Calculated properties

When a Hf atom (in C6H18HfN3O3; bonded to 3 N and O, and to 2 O of the surface) of the adsorbed product of the step O-Hf(NMe2)3* + O3 → O-Hf(NMe2)2(NMeCH2-OOOH)* (earlier: Hf(NMe2)4 binds at O-H and loses NMe2 as HNMe2) on hydroxylated monoclinic HfO2 (-111) facet with 2.3 terminal OH and 2.3 μ-OH groups per nm² (surface coverage 0.76 nm⁻²) is calculated with r2SCAN ΔSCF on r2SCAN+rVV10 geometries (remark: not checked against measurements; the product may have lower forms; less sure for a transition metal in a compound), the core-level Hf 4f7/2 binding-energy shift (relative to Hf bonded to 4 N in gaseous Hf(NMe2)4) is 0.42 eV, the initial-state part of the Hf 4f7/2 shift (relative to Hf bonded to 4 N in gaseous Hf(NMe2)4) is 1.31 eV and the final-state (screening) part of the Hf 4f7/2 shift (relative to Hf bonded to 4 N in gaseous Hf(NMe2)4) is -0.89 eV.

When a Hf atom (in C10H11HfO; bonded to O and 10 C, and to O of the surface) of the adsorbed product of the step O-Hf(C5H5)2Cl* + H2O → O-Hf(C5H5)2(OH)* + HCl (earlier: HfCp2Cl2 binds at O-H and loses Cl as HCl) on (101)-oriented α-cristobalite SiO2 with a single-silanol surface concentration of 4.9 × 10¹⁴ cm⁻² (surface coverage 0.61 nm⁻²) is calculated with HSE06 ΔSCF on r2SCAN+rVV10 geometries (remark: not checked against measurements; the product may have lower forms; less sure for a transition metal in a compound), the core-level Hf 4f7/2 binding-energy shift (relative to Hf bonded to 2 Cl and 10 C in gaseous HfCp2Cl2) is -0.21 eV.

When a Hf atom (bonded to 2 H and 8 C, and to 3 Mo of the surface) of intact adsorbed HfCp2Me2 on pristine molybdenum (110) substrate (surface coverage 0.89 nm⁻²) is calculated with RPBE ΔSCF on r2SCAN+rVV10 geometries (remark: not checked against measurements; partly dissociated, with a bond stretched by over 18%; at best metastable, as a reacted form is lower; less sure for a transition metal in a compound), the core-level Hf 4f7/2 binding-energy shift (relative to Hf bonded to 12 C in gaseous HfCp2Me2, after adding the adsorbate-free surface's work function) is -1.16 eV.